Computed values

Task: estimate the HSE06+D3(BJ) result for a regular Al-O bond near the interface of amorphous Al2O3 on monolayer MoS2 (2.1 Å into the amorphous Al2O3 from interface 1, total charge 0, reaction: Al-O + H2 → Al-H + H-O) (remark: one path at one site in one model; may include a change elsewhere in the stack; the end differs between HSE06 and r2SCAN; not checked against measurements).
Answer: energy of the final state relative to the neutral site alone and H2 in the gas 0.94 eV

Task: estimate the HISS result for an O vacancy close to the SiO2/Si0.25Ge0.75(001) interface, with unstrained Si0.25Ge0.75 (1.4 Å into the amorphous SiO2 from interface 1, total charge 0, reaction: Si-Si + H2 → Si-H + H-Si) (remark: one path at one site in one model; the products have a lower arrangement; not checked against measurements).
Answer: energy of the final state relative to the neutral site alone and H2 in the gas 0.90 eV